Computed values

(112̄0)-oriented Si₂CGe surface in R3m, film 5.2 angstroms in thickness / GGA-PBE / mean nearest-neighbour (NN) spacing 2.008 Å / slab thickness between the outermost nuclei 4.775 Å / minimum atomic pair distance r_min 1.811 Å